Calculated properties

Formula, Symmetry, Functional, min. optical phonon freq. at Γ (imag. as negative) [1/cm], Mean phonon thermal conductivity κph at a temperature of 300 K [W m⁻¹ K⁻¹], Directionally averaged lattice thermal conductivity at 300 K without isotope scattering [W m⁻¹ K⁻¹]
ZrIrP (zirconium iridium phosphide), F-43m, PET-OMAD-S (machine-learned potential), 186.7, 5.832, 5.890